Simulation summary

According to r²SCAN, orthorhombic La2Fe5B4 [Fmmm] has a 2p-projected electron count per B site in the occupied bands of 2.6 and an occupied B 2p band center relative to the Fermi level of -3.12 eV.
According to r²SCAN, BaPdIn [C2/m] has a 5p-projected electron count per In site in the occupied bands of 2.4 and an occupied In 5p band center relative to the Fermi level of -1.64 eV.
According to r2SCAN+rVV10, triclinic C12H15NO4S [P-1] has a 2p-projected electron count per N site in the occupied bands of 3.9, a centroid of the occupied N 2p PDOS (E_VBM = 0) of -5.32 eV, a 3p-projected electron count per S site in the occupied bands of 1.5 and a centroid of the occupied S 3p PDOS (E_VBM = 0) of -7.33 eV.
According to r²SCAN, tetragonal La2Rh4CuP3 [P-4m2] has a 5d-projected electron count per La site in the occupied bands of 2.2, an occupied La 5d band center relative to the Fermi level of -3.07 eV, a 4f-projected electron count per La site in the occupied bands of 0.2, an occupied La 4f band center relative to the Fermi level of -2.24 eV, a 4d-projected electron count per Rh site in the occupied bands of 8.3 and an occupied Rh 4d band center relative to the Fermi level of -3.12 eV.
According to r²SCAN, monoclinic Ag2Au3In2 [C2/m] has a 5p-projected electron count per In site in the occupied bands of 2.3 and an occupied In 5p band center relative to the Fermi level of -3.77 eV.
According to r2SCAN+U, monoclinic La2Cu2O5 [Cc] has a 5d-projected electron count per La site in the occupied bands of 1.2, a centroid of the occupied La 5d PDOS (E_VBM = 0) of -3.17 eV, a 4f-projected electron count per La site in the occupied bands of 0.2, a centroid of the occupied La 4f PDOS (E_VBM = 0) of -2.19 eV, a 3d-projected electron count per Cu site in the occupied bands of 9.2 and a centroid of the occupied Cu 3d PDOS (E_VBM = 0) of -3.58 eV.
At the r²SCAN level, tetragonal Ag12Zn3Ga [P4/mmm] shows a 4d-projected electron count per Ag site in the occupied bands of 9.9, an occupied Ag 4d band center relative to the Fermi level of -5.10 eV, a 3d-projected electron count per Zn site in the occupied bands of 10, an occupied Zn 3d band center relative to the Fermi level of -7.74 eV, a 4s-projected electron count per Ga site in the occupied bands of 1.5 and an occupied Ga 4s band center relative to the Fermi level of -6.39 eV.
According to r²SCAN, orthorhombic BaMgTaN3 [Cmcm] has a 5p-projected electron count per Ba site in the occupied bands of 5.9, a centroid of the occupied Ba 5p PDOS (E_VBM = 0) of -12.30 eV, a 5d-projected electron count per Ta site in the occupied bands of 2.8, a centroid of the occupied Ta 5d PDOS (E_VBM = 0) of -3.30 eV, a 2p-projected electron count per N site in the occupied bands of 4.5 and a centroid of the occupied N 2p PDOS (E_VBM = 0) of -2.27 eV.
At the r²SCAN level, monoclinic Na3Cd2TcO6 [C2/m] shows a 4d-projected electron count per Cd site in the occupied bands of 9.9, a centroid of the occupied Cd 4d PDOS (E_VBM = 0) of -7.51 eV, a 4d-projected electron count per Tc site in the occupied bands of 4.5, a centroid of the occupied Tc 4d PDOS (E_VBM = 0) of -3.94 eV, a 2p-projected electron count per O site in the occupied bands of 5.1 and a centroid of the occupied O 2p PDOS (E_VBM = 0) of -3.03 eV.
At the r2SCAN+rVV10 level, Ca2PbSnCl8 [P2/m] shows a 6s-projected electron count per Pb site in the occupied bands of 2.0, a centroid of the occupied Pb 6s PDOS (E_VBM = 0) of -6.41 eV, a 6p-projected electron count per Pb site in the occupied bands of 1.2, a 5s-projected electron count per Sn site in the occupied bands of 2.0, a centroid of the occupied Sn 5s PDOS (E_VBM = 0) of -4.35 eV and a 5p-projected electron count per Sn site in the occupied bands of 1.3.
According to r2SCAN+rVV10, monoclinic NiThI [C2/m] has a 5p-projected electron count per I site in the occupied bands of 5.2 and an occupied I 5p band center relative to the Fermi level of -3.89 eV.
At the r²SCAN level, rhombohedral AgBS2 [R3c] shows a 4d-projected electron count per Ag site in the occupied bands of 9.9, a centroid of the occupied Ag 4d PDOS (E_VBM = 0) of -2.95 eV, a 2p-projected electron count per B site in the occupied bands of 2.3, a 3p-projected electron count per S site in the occupied bands of 4.5 and a centroid of the occupied S 3p PDOS (E_VBM = 0) of -3.43 eV.